Computed values

WCo12 in Im-3 by PBEsol+SOC → net spin moment 1.3 μB per atom
lead cadmium sulfide PbCdS$_2$ in #156 by HSE06@PBE → computed band gap E$_g$ 1.8 eV